Calculated properties

1. HoOF(0001) surface in R-3m, #166, 6.3 Å film: HSEsol maximum local spin moment 3.954 μ_B
2. GdCuS$_2$ in P2$_1$/c, #14: r2SCAN maximum local spin moment 7.001 μ_B
3. UPO4Cl in Cmcm, (001) surface, 3.5 Å film: MS-PBEl maximum local spin moment 2.010 μ_B
4. CsVMo2O8 in P-3: PBEsol+SOC maximum local spin moment 1.586 μ_B, maximum absolute local orbital moment 0.056 μ_B
5. Ni, substitutional W (W$_\text{Ni}$), 1 in 27: PBEsol+SOC maximum local spin moment 0.580 μ_B, maximum absolute local orbital moment 0.044 μ_B
6. Cs2V5O13 in I4mm: r²SCAN+D3(BJ) maximum local spin moment 0.632 μ_B
7. CaRuO$_4$ in I4$_1$/amd, #141: TASK maximum local spin moment 1.122 μ_B
8. VB$_2$F$_8$ in C2/m, #12: r²SCAN+D3(BJ) maximum local spin moment 2.453 μ_B
9. Hf$_2$VS$_3$Se$_3$ in Cm, #8: HSE06+D3(BJ) maximum local spin moment 1.166 μ_B
10. Bi2FeAlO6 in R-3: r2SCAN (remark: not the ground state) maximum local spin moment 4.066 μ_B
11. AgNiO$_2$(001) surface in C2/c, #15, 7.4 Å film: r2SCAN maximum local spin moment 0.912 μ_B
12. B1 NpTe(110) surface, 8.6 Å film: HSE12s maximum local spin moment 4.011 μ_B
13. Nb$_2$MoVS$_8$ in Pmm2, #25, As substitutional on S (As$_\text{S}$) (next to 1 Mo and 2 Nb), 12.5% As: HSE06+D3(BJ) maximum local spin moment 1.440 μ_B
14. Gd2Ge2O7 in C2/m, (110) surface, 11.1 Å film: r2SCAN maximum local spin moment 6.752 μ_B
15. CsReCl$_6$, thin film exposing the (11-20) face, about 14 Å thick (on the ordered crystal's own axes), with Br for the outermost Cl: r2SCAN maximum local spin moment 1.434 μ_B
16. Ba$_2$CrO$_3$F(100) surface in P4/nmm, #129, 9.8 Å film: HSE06 maximum local spin moment 2.513 μ_B
17. NiTaO$_4$(110) surface in I4$_1$md, #109, 11.6 Å film: PBEsol maximum local spin moment 0.882 μ_B
18. WMo$_2$Cr(110) surface in F-43m, #216, 4.3 Å film: PBEsol (remark: doubtful) maximum local spin moment 0.000 μ_B
19. Ta$_2$VO$_6$(11-20) surface in P-31m, #162, 5.2 Å film: LDA+U maximum local spin moment 2.301 μ_B
20. Tl$_2$ReBr$_6$ in C2/m, #12, 2D form, 1 layer: r²SCAN+rVV10+SOC (remark: not the ground state) maximum local spin moment 2.409 μ_B, maximum absolute local orbital moment 0.016 μ_B
21. Mg$_2$MnI$_6$ in P-31m, #162, 2D form, 1 layer: rVV10 maximum local spin moment 4.517 μ_B
22. LiLa2FeO6 in R-3: LDA+U (remark: not the ground state) maximum local spin moment 2.728 μ_B
23. half-Heusler GdPdBi(110) surface, 4.7 Å film: r2SCAN maximum local spin moment 7.051 μ_B
24. TlCoF6 in R-3: HSE06 maximum local spin moment 3.320 μ_B